Computed values

kotulskite (palladium monotelluride) in P6$_{3}$/mmc, dilute solid solution of manganese by r²SCAN (remark: it replaces Pd; with a chemical potential of -0.49 eV for the replaced atom) => solution enthalpy referenced to the pure solute element -0.57 eV